We ran r2SCAN+rVV10 on a surface O atom (bonded to H and Si, and to P of the adsorbate; donating an H bond to O; level with the adsorbate-free surface's top heavy atom) beside intact adsorbed PF5 on α-cristobalite SiO$_{2}$(101) surface with 4.9 single silanol groups per nm² (adsorbed at a surface density of 0.61 × 10¹⁴ per cm²) (remark: at best metastable, as a reacted form is lower) and found that its O-H bond distance is 0.98 Å, its O-Si bond distance is 1.68 Å, its surface–adsorbate O–P bond length is 1.97 Å and its r(H···O) as hydrogen-bond donor is 2.07 Å.